{"formula": "Al₆BP₇", "sg": "#160", "case": "substitutional Se on the P site (SeP) (site 4 of 7), 1 in every 21 substituted", "xc": "HSE06", "remark": "doubtful", "total magnetic moment per cell [μB]": 1}